First-principles data

At the rev-vdW-DF2 level, the reaction cyclo[C(CH3)CH2CH2CH2CH2]* → cyclo[C(CH3)CH2CH2CH2CH]* + H* on Rh(111) (remark: not checked against measurements) shows a reaction energy (each species adsorbed separately) of -0.51 eV.
At the PBE0-D3(BJ)//ωB97X-D3(BJ) level, the gas-phase dissociative ionization e⁻ + Zr(vinyl)Cl3 → Zr(vinyl)Cl2⁺ + Cl + 2 e⁻ (remark: not checked against measurements) shows a thermochemical threshold energy at 0 K of 11.87 eV.